At the r2SCAN+rVV10 level, C8H16BrCoN4O5 (P2_1/m, No. 11) shows a principal EFG component Vzz at the Co site of 8.71 ×10²¹ V/m², a Co-site field-gradient asymmetry parameter of 0.46, a magnitude of the Co quadrupole coupling constant of 88.5 MHz, a Co NQR frequency ν_NQR (highest line) of 18.6 MHz, a principal EFG component Vzz at the Br site of 46.1 ×10²¹ V/m² and a Br-site field-gradient asymmetry parameter of 0.00.
At the r2SCAN+rVV10 level, KTl2TbBr6 (R3) shows a principal EFG component Vzz at the K site of 1.10 ×10²¹ V/m², a K-site field-gradient asymmetry parameter of 0.00, a magnitude of the K quadrupole coupling constant of 1.61 MHz and a K NQR frequency ν_NQR (highest line) of 0.804 MHz.
According to r²SCAN, Ni3AgSb8 (R-3, No. 148) has a principal EFG component Vzz at the Ni site of -2.33 ×10²¹ V/m², a Ni-site field-gradient asymmetry parameter of 0.32, a magnitude of the Ni quadrupole coupling constant of 9.14 MHz, a Ni NQR frequency ν_NQR (highest line) of 4.65 MHz, a principal EFG component Vzz at the Ag site of 0.83 ×10²¹ V/m² and an Ag-site field-gradient asymmetry parameter of 0.00.
According to r²SCAN, TlHg2InF8 (P-1, No. 2) has a principal EFG component Vzz at the Tl site of 6.39 ×10²¹ V/m², a Tl-site field-gradient asymmetry parameter of 0.77, a principal EFG component Vzz at the In site of 11.6 ×10²¹ V/m², an In-site field-gradient asymmetry parameter of 0.46, a magnitude of the In quadrupole coupling constant of 217 MHz and an In NQR frequency ν_NQR (highest line) of 35.5 MHz.
According to r2SCAN+U, MgTiW(PO4)3 (Cc, No. 9) has a principal EFG component Vzz at the Mg site of -0.84 ×10²¹ V/m², a Mg-site field-gradient asymmetry parameter of 0.33, a magnitude of the Mg quadrupole coupling constant of 4.05 MHz, a Mg NQR frequency ν_NQR (highest line) of 1.19 MHz, a principal EFG component Vzz at the Ti site of -8.51 ×10²¹ V/m² and a Ti-site field-gradient asymmetry parameter of 0.43.
At the r²SCAN level, Hf2MoB2 (P4/mbm) shows a principal EFG component Vzz at the Hf site of -3.59 ×10²¹ V/m², a Hf-site field-gradient asymmetry parameter of 0.92, a magnitude of the Hf quadrupole coupling constant of 293 MHz, a Hf NQR frequency ν_NQR (highest line) of 57.0 MHz, a principal EFG component Vzz at the Mo site of 8.75 ×10²¹ V/m² and a Mo-site field-gradient asymmetry parameter of 0.00.
According to r²SCAN, Ti6RuSi2 (P-62m, No. 189) has a principal EFG component Vzz at the Ru site of 12.3 ×10²¹ V/m², a Ru-site field-gradient asymmetry parameter of 0.04, a magnitude of the Ru quadrupole coupling constant of 137 MHz, a Ru NQR frequency ν_NQR (highest line) of 41.0 MHz, a principal EFG component Vzz at the Si site of 4.96 ×10²¹ V/m² and a Si-site field-gradient asymmetry parameter of 0.01.
According to r²SCAN, Mn4Fe2P3 (Amm2) has a principal EFG component Vzz at the Fe site of -3.77 ×10²¹ V/m² and a Fe-site field-gradient asymmetry parameter of 0.28.
According to r2SCAN+rVV10, NaSr2InI6 (R3, No. 146) has a principal EFG component Vzz at the Na site of 0.052 ×10²¹ V/m², a Na-site field-gradient asymmetry parameter of 0.00, a magnitude of the Na quadrupole coupling constant of 0.130 MHz, a Na NQR frequency ν_NQR (highest line) of 0.065 MHz, a principal EFG component Vzz at the In site of 1.07 ×10²¹ V/m² and an In-site field-gradient asymmetry parameter of 0.00.
At the r²SCAN level, Ag7Au3Sb (P3m1, No. 156) shows a principal EFG component Vzz at the Sb site of 5.42 ×10²¹ V/m², a Sb-site field-gradient asymmetry parameter of 0.00, a magnitude of the Sb quadrupole coupling constant of 71.2 MHz and a Sb NQR frequency ν_NQR (highest line) of 21.4 MHz.
At the r²SCAN level, Ca3C3Se (P1, No. 1) shows a principal EFG component Vzz at the Se site of -4.66 ×10²¹ V/m² and a Se-site field-gradient asymmetry parameter of 0.15.
At the r²SCAN level, NiAuAs4 (P2_1/c, No. 14) shows a principal EFG component Vzz at the Ni site of -1.86 ×10²¹ V/m², a Ni-site field-gradient asymmetry parameter of 0.21, a magnitude of the Ni quadrupole coupling constant of 7.29 MHz and a Ni NQR frequency ν_NQR (highest line) of 3.67 MHz.